Compound & Space group & Case & Theory & Remark & Result \\
\hline
Au4Nb & I4/mmm & - & GGA-PBEsol & - & frequency of the lowest Γ-point optical mode (negative values denote imaginary frequencies) 50.80 cm⁻¹ \\
Ru4Ir & R-3m & (10-11) surface, 9.2 Å film & BEEF-vdW & doubtful: it includes the strain energy of another functional's geometry & specific surface energy 2.99 J/m2 \\
CdMgRb2F6 & Fm-3m & - & r²SCAN & - & computed widest gap in the density of states around EF 6.037 eV; computed gap between the highest occupied and lowest unoccupied levels 6.037 eV \\
LiAgAl2Se4 & I-42m & neutral Ag-on-Al antisite, 40-atom cell & r²SCAN & - & computed widest gap in the density of states around EF 2.080 eV; computed gap between the highest occupied and lowest unoccupied levels 0.000 eV \\
Sn5SSe4 & C2/m & (1 0 0) face, 6.0 Å thick film & DFT-LDA & doubtful: it includes the strain energy of another functional's geometry & specific surface energy 0.55 J/m2 \\
BiPdCuSe3 & P212121 & (0 0 1) face, 13.3 Å thick film & PET-OMat-S+D3(BJ) (machine-learned potential) & - & specific surface energy 0.50 J/m2 \\
BiScMg2O6 & R3 & Sb at the Bi position, 1 out of 4 & optB86b-vdW & doubtful: it includes the strain energy of another functional's geometry & ΔE_sub -2.30 eV \\
La4CaN4 & I4/m & - & WC & - & cell volume per atom 19.9 Å^3/atom \\